Computed values

formula	symmetry	system	functional	formation energy [eV/atom]
Ru2BeO	P3m1	no spin	r²SCAN	-1.34